Calculated properties

Task: estimate the rev-vdW-DF2 with HSE06 band edges result for a vanadium atom occupying a germanium lattice site in zincblende Ge0.5Si0.5 (Δμi = 0 for all elements, relative to the elemental phases) (remark: not checked against measurements).
Answer: formation energy (EF = Eg/2) 2.38 eV and most stable charge state with the Fermi level at midgap -1 e

Q: What does ωB97M-V//r2SCAN+rVV10 give for AlMe3 adsorbed on bare wurtzite ZnO(10-10) (coverage 0.75 per nm², reacted: split into AlC2H6 (on O and Zn) and CH3 (on Zn), 1 Al-C bond opened) (remark: not checked against measurements; counts from the monomer, though the vapour can be largely dimers; other products may be lower)?
A: The adsorption energy with surface reaction, referenced to the gas-phase molecule (exothermic negative) is -2.86 eV.

Task: estimate the CCSD(T)//PBE0-D3(BJ) result for the gas-phase reaction GeMe2F2 → GeMe2F + F.
Answer: enthalpy of bond dissociation at 298 K 561.2 kJ mol⁻¹

Q: What does optB88-vdW//rev-vdW-DF2 give for the reaction CH3NH2* → CH2NH2* + H* on Si-terminated Mo3Si(110) (remark: the same calculation in rev-vdW-DF2 missed its lab check)?
A: The barrier height from the adsorbed reactant to the transition state is 1.55 eV and the energy of the activated complex relative to the reactant in the gas phase is 0.25 eV.

Task: estimate the r2SCAN meta-GGA result for a Ga atom (neighbours O at 1.87, 1.88 and 1.90 Å; nearest metal Ga at 2.99 Å; 1.87 Å from the defect) with the most spin in its sphere at an O vacancy (charge +1; the missing O was bonded to 3 Ga; nearest metals Ga at 1.9 Å, Ga at 2.2 Å, Ga at 2.3 Å, Ga at 3.3 Å and Ga at 3.4 Å) in Ga2O3 with an amorphous structure (remark: not checked against measurements; a learned potential made the glass; this method's Ga and In couplings were 30 to 70% too small in two measured radicals; the isotropic part lacks core polarization; this form is never the stable one in HSE06).
Answer: Fermi contact term of the ⁶⁹Ga nucleus 3100 MHz, principal value of A(⁶⁹Ga) with the smallest magnitude 3022 MHz, intermediate-magnitude principal component of the gallium-69 hyperfine interaction 3023 MHz and ⁶⁹Ga hyperfine coupling Azz (largest-magnitude principal value) 3254 MHz

Q: What does CCSD(T)//ωB97X-D3(BJ) give for the gas-phase ion-pair formation e⁻ + SiMeI2 → SiMeI⁺ + I⁻ + e⁻ (remark: not checked against measurements)?
A: The 0 K thermochemical threshold energy is 7.21 eV.

Task: estimate the harmonic transition-state theory on r2SCAN+rVV10//rev-vdW-DF2 result for Co(CH2CHCH2)(CO)* → Co(CO)* + CH2CHCH2* on Co(0001) (remark: the same calculation in rev-vdW-DF2 missed its lab check on barriers; DFT didn't follow the whole path).
Answer: lg(k_fwd/s⁻¹) at 200 °C 3.7, lg(k_fwd/s⁻¹) at 300 °C 5.2, lg(k_fwd/s⁻¹) at 400 °C 6.3 and common logarithm of the rate constant of the back reaction in s⁻¹ per site, at 300 °C and unit coverages 4.8

Q: What does r2SCAN + T-matrix give for Zn on B's site in cubic BAs [F-43m] (charge -1) (remark: not checked against measurements)?
A: The resonance frequency for phonon scattering is 3.5 THz.